Simulation summary

compound, system, method, remark, nuclear quadrupole coupling constant C_Q of ⁷¹Ga [MHz]
low-density a-InGaZnO₄ (ρ = 5.24 g/cm³), "Ga atom (bonded to 3 O and 1 H; to 4 O without the defect; 1.43 Å from the defect) at an O vacancy holding one H (charge -1; as H on metal; the missing O was bonded to 2 Ga and 1 Zn; nearest metals Ga at 1.4 Å, Ga at 1.4 Å, Zn at 1.9 Å, Ga at 3.8 Å and In at 3.8 Å)", LAK on r²SCAN geometries, "such values missed their lab check; a learned potential made the glass; metals trap two of the electrons, and in HSE06 such forms are almost never as stable as charge +1", -12.3